Simulation summary

When the reaction Hf-O + H2 → Hf-H + H-O of one molecule with one Hf-O bond in Hf2Si2O5N2 in non-crystalline form (at one 2.33 Å bond picked as typical, with the attacked Hf bonded to 5 O and 2 N, and the leaving O to 1 Si and 2 Hf at angles of 87° and 108° to the bond, in the product) is calculated with r2SCAN+rVV10 (remark: a learned potential made the glass; other bonds change too; the attacked bond doesn't fully break), the Bader charge on the attacked Hf atom is 2.50 e, the Bader charge q(O) of the leaving atom is -1.45 e, the q_Bader(attacking H of the molecule) is -0.52 e and the Bader charge on the transferred H atom is 0.66 e.